First-principles data

Cr₂P (dichromium phosphide) in Fm3̄m by DFT-LDA (remark: doubtful) => magnetocrystalline anisotropy energy (MAE, easy axis positive) 0.000 meV per atom, MAE per unit volume (positive for easy-axis anisotropy) 0.000 MJ/m³, μ_orb of the most magnetic element 0.002 μB